First-principles data

Formula & System & Method & Remark & (0/2−) thermodynamic transition level above the valence band edge [eV] & (0/2−) thermodynamic transition level below the conduction band edge [eV] \\
\hline
low quartz (silicon dioxide) & $\mathrm{B_{Si}}$–$\mathrm{As_{Si}}$ & HSE06 & the host may rearrange around As_Si–B_Si(-2) & 5.35 & 2.44 \\